Computed values

HSE06 on r2SCAN+rVV10 geometries gives an isolated slab with 6 metal-atom layers built from bulk ferroelectric Pca21 HfO$_{2}$ in the (001) orientation (polar axis c, with 1 × (O replaced by N on the positive face and O replaced by F on the negative face) per 26 Å² cell) (remark: not checked against measurements) a specific surface energy (mean of both faces, relative to the crystal and free HF and NH3 and H2O at 0 K) of 2.21 J/m^2, an energy relative to the bulk monoclinic (P21/c) phase and free HF and NH3 and H2O at 0 K of 674.3 meV per cation, an energy of the uncleaved crystal above the bulk monoclinic phase (space group P21/c) of 72.4 meV per cation and a vacuum level step across the film (positive-polarization side minus negative-polarization side) of -0.29 eV. r2SCAN on r2SCAN+rVV10 geometries gives a free-standing (211) film of 2 cation layers cut from antipolar orthorhombic (Pbca) Hf0.5Zr0.5O2 (indexed on a 10.0 × 5.2 × 5.1 Å cell, Hf and Zr in alternate planes, bare) (remark: not checked against measurements; it may have no barrier to the lower form; only metastable) a specific surface energy (mean of both faces) of 1.30 J/m^2, an energy above the bulk monoclinic (P21/c) polymorph of 958.4 meV per cation and an absolute vacuum-level difference between the two surfaces of 0.03 eV. LDA on r2SCAN+rVV10 geometries gives a freestanding (11-20)-oriented α-Ga$_{2}$O$_{3}$ (corundum structure, R-3c) film 3 cation layers thick (indexed on a 5.0 × 5.0 × 13.4 Å cell, bare) (remark: not checked against measurements; it may have no barrier to the lower form; only metastable) a specific surface energy (mean of both faces) of 1.78 J/m^2, an energy relative to the bulk β (C2/m) phase of 710.1 meV per cation and an absolute vacuum-level difference between the two surfaces of 0.00 eV. DFT (PBEsol) gives the (20-23) surface of Ru (P63/mmc) (unreconstructed, terrace ending in a close pair of planes, vicinal to (10-11), second lowest-energy edge termination in PBEsol, whose least coordinated atom is Ru with 7 neighbours) (remark: not checked against measurements) a specific surface energy of 3.56 J/m^2. LDA on r2SCAN+rVV10 geometries gives a freestanding (011)-oriented monoclinic ZrO$_{2}$ (P21/c) thin film with a thickness of 4 cation layers (bare) (remark: not checked against measurements) a specific surface energy (mean of both faces) of 1.62 J/m^2, an energy above the bulk monoclinic (P21/c) polymorph of 960.0 meV per cation and an absolute vacuum-level difference between the two surfaces of 0.00 eV. RPBE//rev-vdW-DF2 predicts that the (100) surface of CuAl2 (I4/mcm) (outer planes as cut: Al2/Cu2/Al2/Al2 at depths of 0.0/1.0/1.9/3.0 Å, axes: 6.0 × 6.0 × 4.9 Å) (remark: not checked against measurements) has a specific surface energy of 1.23 J/m^2. optB88-vdW//rev-vdW-DF2 predicts that the (10-10) facet of Ti$_{5}$Si$_{3}$ (pentatitanium trisilicide) (P6$_{3}$/mcm, hexagonal) (outer planes as cut: Si2/Si2/Ti2/Ti2 at depths of 0.0/1.4/1.8/2.3 Å) (remark: not checked against measurements) has a specific surface energy (at mid-range chemical potentials) of 3.50 J/m^2. PBEsol on r2SCAN+rVV10 geometries predicts that a free-standing α-PbO$_{2}$-type (Pbcn) GeO$_{2}$(100) slab with 8 cation layers (indexed on a 4.3 × 5.3 × 4.8 Å cell, bare) (remark: not checked against measurements) has a specific surface energy (mean of both faces) of 1.63 J/m^2, a formation energy from the bulk rutile polymorph (P42/mnm) of 421.7 meV per cation, a bulk transformation energy from rutile (P42/mnm) to the polymorph from which the slab was cut of 98.0 meV per cation and an absolute vacuum-level difference between the two surfaces of 0.00 eV. LDA on r2SCAN+rVV10 geometries predicts that a freestanding ZnO thin film with (110) surfaces and 7 cation layers derived from the Fm-3m rocksalt structure (bare) (remark: not checked against measurements; it may have no barrier to the lower form; only metastable) has a specific surface energy (mean of both faces) of 1.84 J/m^2, an energy relative to bulk wurtzite (P63mc) of 638.0 meV per cation and an absolute vacuum-level difference between the two surfaces of 0.00 eV. one-shot HSE06 on r2SCAN+rVV10 orbitals and geometries gives a free-standing SnO$_{2}$(100) thin film (rutile, P42/mnm, 8 cation layers) (bare) (remark: not checked against measurements) a specific surface energy (mean of both faces) of 1.34 J/m^2 and a formation energy from the bulk rutile polymorph (P42/mnm) of 318.1 meV per cation. optB88-vdW//rev-vdW-DF2 predicts that the (102) facet of Al$_{3}$Ti (titanium trialuminide) (I4/mmm, tetragonal) (axes: 3.8 × 3.8 × 8.6 Å) (remark: not checked against measurements) has a specific surface energy of 1.94 J/m^2. When Cu (Fm-3m) is measured, the mean surface energy is 1.67 J/m². LDA on rescaled PBEsol geometries gives the (501) surface of Cu (Fm-3m) (unreconstructed, vicinal to (100)) (remark: not checked against measurements) a specific surface energy of 2.10 J/m^2. r2SCAN+rVV10 gives a free-standing (001) film of 6 cation layers cut from θ (C2/m) Al2O3 (indexed on a 11.8 × 2.9 × 5.6 Å cell, 2×1 cell, with 1 × (O added as a peroxide) on each face per 34 Å² cell) (remark: not checked against measurements) a specific surface energy (mean of both faces, relative to the crystal and free O2 at 0 K) of 1.99 J/m^2, a total energy minus the energies of α-phase bulk (corundum, R-3c) and isolated O$_{2}$ at 0 K of 431.4 meV per cation, an energy of the crystal that it was cut from relative to the bulk α (corundum, R-3c) phase of 76.9 meV per cation, a ΔE$_{rxn}$ for bare film + O$_{2}$ → surface peroxide, per O added (negative if exothermic) of -1.564 eV, an absolute vacuum-level difference between the two surfaces of 0.00 eV and an ionisation energy change ΔIE from the bare film (bulk band-edge reference, two-face average) of -0.55 eV. RPBE//rev-vdW-DF2 predicts that the (101) facet of TiSi (titanium monosilicide) (Pnma, orthorhombic) (outer planes as cut: TiSi/Si/Si/Si at depths of 0.0/0.4/1.2/1.5 Å, axes: 6.5 × 3.6 × 5.0 Å) (remark: not checked against measurements) has a specific surface energy (at mid-range chemical potentials) of 1.57 J/m^2. rev-vdW-DF2 gives the (100) facet of RhSi (rhodium silicide) (Pnma, orthorhombic) (outer planes as cut: Rh2/Si/Si/Rh2 at depths of 0.0/1.0/1.8/2.8 Å, axes: 5.6 × 3.1 × 6.4 Å) (remark: not checked against measurements) a specific surface energy (at mid-range chemical potentials) of 3.02 J/m^2, a specific surface energy (Si-poor limit) of 2.61 J/m^2 and a specific surface energy (Si-rich limit) of 3.42 J/m^2. r2SCAN+rVV10//rev-vdW-DF2 gives the (201) facet of NiSi (nickel monosilicide) (Pnma, orthorhombic) (outer planes as cut: Ni/Si/Ni/Si at depths of 0.0/0.1/0.3/0.6 Å, axes: 5.2 × 3.4 × 5.6 Å) (remark: not checked against measurements) a specific surface energy of 2.50 J/m^2.